harmonic transition-state theory on optB88-vdW//rev-vdW-DF2 gives the reaction ScCp2* + H* → Sc(Cp)* + CpH* on Al/Sc-terminated Al3Sc(111) (remark: the same calculation in rev-vdW-DF2 missed its lab check on barriers; only an estimate, as no saddle converged) a log10 of the forward rate constant in s⁻¹ at 200 °C, per site at unit coverages of -2.4, a log10 of the forward rate constant in s⁻¹ at 300 °C, per site at unit coverages of 0.3, a log10 of the forward rate constant in s⁻¹ at 400 °C, per site at unit coverages of 2.2 and a log10 of the site-normalized backward rate constant in s⁻¹ at unit coverages, 300 °C of 8.7.

r²SCAN with a full core hole predicts that an O atom (neighbours Ga at 1.95 Å (which has 5 O), In at 2.06 Å (5 O), In at 2.10 Å (6 O)) in amorphous InGaZnO_x (In/Ga/Zn molar ratio 3/1/2) (defect-free, melt-quenched sample 1, broadened by 1 eV, energy scale aligned to the experimental peak of ZnO) (remark: such values missed their lab check; a learned potential made the glass) has a rising-edge energy at 0.25 Mb in the O K-edge absorption spectrum of 531.58 eV, an O K-edge XAS centroid (528–548 eV) of 538.31 eV, an O K-edge NEXAFS peak position (1st of 2) of 534.7 eV and an O K-edge XAS peak position (peak 2 of 2) of 540.0 eV.

r2SCAN predicts that the 180° domain wall on (010) in polar orthorhombic (Pca21) ZrO2 (with the tetragonal pattern reversed and the polar layers shifted by half a cell, strained across the polar axis by 0% along a and +1.5% along b) (remark: not checked against measurements) has a domain-wall energy of 225.2 mJ/m², a coherent domain-wall motion barrier per step, with O kept in its cation tetrahedron of 437.2 mJ/m² and a polarization discontinuity across the wall, O retained in its cation tetrahedron of 97.7 μC/cm².

ωB97X-D3(BJ) predicts that gaseous CH3CHF (name: 1-fluoroethyl radical) has a ZPE of 1.468 eV, a harmonic frequency of the softest vibrational mode of 202 cm^-1 and an ω_max (harmonic) of 3200 cm^-1.

PBEsol (partly with r²SCAN force constants) + T-matrix and Boltzmann transport gives a Rh-for-Si substitution in 4H-SiC (4H, hex. Si site, net charge +1, 1E+20 defects/cc, excl. free-carrier scattering) (remark: the same calculation in r2SCAN missed its lab check on dopants that give free carriers; the defect's scattering is probably a little low; from a small supercell, whose images affect the defect strongly) a κ_lat perpendicular to c at 300 K of 169 W m⁻¹ K⁻¹ and a lattice thermal conductivity along the c axis at 300 K of 149 W m⁻¹ K⁻¹.

HSE06 gives YAl2Si2 (P-3m1) (structure optimized with r2SCAN) a ⟨vF⟩ of 8.81 ×10⁵ m/s.

DD-PBE0 on HSE06 geometries gives a Ti-for-Hf substitution in ordered Hf0.5Zr0.5O2 (Pc) (polar orthorhombic phase, Hf and Zr in alternate (001) planes, charge +2, spin 1, about C1 symmetry, nucleus: Hf with 7 O at 2.11 to 2.22 Å, 3.28 Å from the atom with the most spin) (remark: hardly checked against measurements for such a metal; a lower, rearranged state exists; the isotropic part lacks core polarization) an A_iso(¹⁷⁷Hf) of -6.79 MHz and an axial part (A∥ − A_iso)/2 of the ¹⁷⁷Hf hyperfine tensor of -0.26 MHz.

LAK on r²SCAN geometries predicts that an H atom (of a hydroxyl; nearest O at 0.987 and 2.00 Å; its O has Zn at 2.01 Å (which has 4 O), In at 2.28 Å (6 O), In at 2.30 Å (5 O)) at interstitial H (charge +1; as a hydroxyl; nearest metals Zn at 2.4 Å, In at 2.6 Å, In at 2.7 Å, Zn at 2.9 Å and Zn at 3.0 Å) in amorphous InGaZnO4 quenched at 3 K/ps (remark: such values missed their lab check, which had only other elements; a learned potential made the glass) has a quadrupolar coupling C_Q(²H) of 0.234 MHz and an EFG asymmetry parameter η of 0.04.

r²SCAN+rVV10 gives anatase-type TiO2 containing 1 oxygen vacancy and 1 Ti-site Sr for every 8 formula units (most favorable arrangement found, P1 symmetry, no external stress) (remark: not checked against measurements; the anatase cell is probably only metastable; the anatase cell is partly reconstructed) an avg. bond distance for Ti of 1.895 Å, an effective co-ordination number of titanium of 4.9, an avg. bond distance for Sr of 2.493 Å and an effective co-ordination number of strontium of 6.4.

RPBE gives the Ru adatom on Al-terminated CsCl-type RuAl(100) (ideal cut, lowest-energy termination) (remark: the same calculation in r2SCAN missed its lab check on pure metals' adatoms; uses lower magnetic states in which it wasn't relaxed) a migration energy of 1.41 eV and a total activation energy of diffusion (E_form + E_mig), stoichiometric crystal at 300 °C of 2.78 eV.

r2SCAN predicts that a metal with a share of the trapped electrons at an O vacancy (charge 0) in non-crystalline Ga-Zn oxide of metal composition Ga:Zn = 5:1 (remark: such values missed their lab check; a learned potential made the glass) has a magnitude of the ⁷¹Ga quadrupole coupling constant C_Q, averaged over 14 sites where the metal is Ga of 22.9 MHz, a minimum magnitude of C_Q(⁷¹Ga) over 14 such Ga sites of 11.4 MHz, a magnitude of the strongest ⁷¹Ga NMR quadrupolar coupling C_Q among 14 such Ga sites of 32.6 MHz, a 1σ width of the distribution of ⁷¹Ga quadrupolar coupling magnitudes C_Q over 14 sites where that atom is gallium of 6.6 MHz, a size of the quadrupole coupling C_Q of ⁷¹Ga (mean over the 11 sites where it's bonded to 3 O) of 23.1 MHz and a size of the quadrupole coupling C_Q of ⁷¹Ga (mean over the 3 sites where it's bonded to 4 O) of 22.2 MHz.

TASK gives an N vacancy near the interface of SiO2 on Si3N4 (6.2 Å from interface 2 in a-Si3N4, coordinated by 3 Si) (remark: one site in one model; the glass itself may hold the carrier; not converged with the cell's size; the same calculation in HSE06 missed its lab check) a -3/-4 CTL referenced to the VBM of amorphous Si3N4 of 4.03 eV.

PBEsol + Landauer transport predicts that Al-for-Si substitution at the (011) twin boundary of MnP-structure NiSi (3.01 at/nm² of solute) (remark: the same calculation in r2SCAN missed its lab check on pure metals' clean boundaries; the solute hardly binds there; the solute's site lies off the boundary plane; may not be converged) has an excess specific resistance relative to the clean boundary of 0.47 fΩ m², an area-specific resistance of 2.25 fΩ m², a 1 − T̄ (T̄ = mean electron transmission probability) of 56.2 % and a ballistic Landauer conductance per unit area of 0.2496 ×10¹⁵ S/m².

one-shot HSE06 on r²SCAN+rVV10 orbitals and geometries gives a polar o-phase (Pca21) Hf0.5Zr0.5O2 (100) film with 6 layers of metal ions and vacuum on both sides (polar axis c, Hf and Zr in alternate planes, 1×2 cell, bare, doped with 1 Ge for Hf per 51 Å² cell, dopants in the second cation layer at the face with the lower vacuum level before doping) (remark: not checked against measurements) an E_sol (from rutile GeO2, releasing m-HfO2) of -0.096 eV per Ge.

ωB97X-D3(BJ) gives the product complex of the gas-phase ligand exchange Cu(dmap)2 + AlH3 → CuH(dmap) + AlH2(dmap) (doublet; dmap: 1-dimethylamino-2-propoxide) a scissile Cu–O bond distance of 3.19 Å, a Mayer bond order for the copper–oxygen bond that undergoes cleavage in the reaction of 0.00, a scissile Al–H bond distance of 3.85 Å, a Mayer bond order for the aluminum–hydrogen bond that undergoes cleavage in the reaction of 0.00, a r_Cu–H (bond formed during the reaction) of 1.54 Å and a Cu-H Mayer bond order (bond formed by the reaction) of 0.96.

PBEsol + Landauer transport gives Co in the Σ = 5 (310) symmetric tilt boundary of fcc Cu, tilt axis [001] (replacing Cu, 1.24 solute atoms per nm²) (remark: the same calculation in r2SCAN missed its lab check on pure metals' clean boundaries; the functionals differ widely on the added resistance; what a magnetic solute adds depends strongly on the functional; may not be converged) a spin-up specific resistance of 0.312 fΩ m² and a spin-down areal resistance of 0.659 fΩ m².

DD-r²SCAN gives a Sb-for-Al substitution in sapphire (Al2O3) (ground-state structure at each charge state q) (remark: not checked against measurements) a defect relaxation volume for q = 0 of 13.8 Å^3, a formation energy sensitivity to equibiaxial tensile strain in the (001) plane for the defect with charge 0, ∂E_form/∂ε of -519 meV/% and a ∂E_form/∂ε for [100] uniaxial loading with free lateral relaxation, tensile strain positive, charge 0 of -183 meV/%.

ωB97M-V with measured sublimation enthalpies predicts that the reaction Mo((CH3)3CN)2(N(CH3)2)2(g) + 2 NH3(g) → Mo(s) + 3 HN(CH3)2(g) + 3 CH3NCH2(g) (remark: this method missed its lab check) has a 298 K reaction enthalpy of 3.00 eV.

HSE06 gives N on O's site near the interface of amorphous Al2O3 on amorphous InGaZn4O7 (6.4 Å into the amorphous InGaZn4O7 from interface 1) (remark: one site in one model; shallow levels aren't counted; includes a wider rearrangement of the stack) an equilibrium trap charge state with EF at Ev of a-InGaZn4O7 of 3 e and a q at EF = E_CBM of amorphous InGaZn4O7 of -1 e.

r2SCAN gives layered hexagonal (held flat) Ga0.75Sc0.25N with La on 12.5% of the cation sites (stress-free, one quasi-random Ga30Sc12La6N48 cell) (remark: not checked against measurements) a lattice parameter a of 3.527 Å and a c lattice parameter of 4.789 Å.

PBEsol gives sphalerite-structure AlN:Ga (8.33 at.% of cations) (0 GPa, Al44Ga4N48 quasirandom supercell, single configuration) a lattice parameter a of 4.387 Å.

r2SCAN predicts that ZnO (P63mc) with Nb on 2.78% of the Zn sites (1.2×10²¹ cm⁻³) (periodic array of neutral dopants, at the undoped r2SCAN lattice, site symmetry m, no spin-orbit coupling) (remark: not checked against measurements; another form is close in energy, and other methods may prefer it; one dopant per cell can't show mixed charge states; dopant states pin the Fermi level, so the carrier count is an estimate) has a number of conduction-band electrons per donor of 1.3.

r2SCAN gives an extra Li atom in amorphous Si2N2O (charge +1, mean over cells) (remark: not checked against measurements; a learned potential made the glass; may be too low, as a lower state was found; the guest binds to a flaw of the glass in some cells) an energy barrier to migrate 10 Å from the most stable site of 1.34 eV.

HSE06 on r²SCAN geometries gives an O atom (bonded to 1 In and 3 Zn; 2.59 Å from the defect) at an O vacancy holding two H (charge 0; as two H on metals; the missing O was bonded to 1 In and 3 Zn; nearest metals Zn at 2.0 Å, Zn at 2.1 Å, In at 2.4 Å, Zn at 2.6 Å and Zn at 2.6 Å) in non-crystalline In-Zn oxide of metal composition In:Zn = 1:5 (remark: such values missed their lab check; a learned potential made the glass; the sign means little, as η is near 1) a ¹⁷O quadrupolar coupling constant C_Q of -2.62 MHz.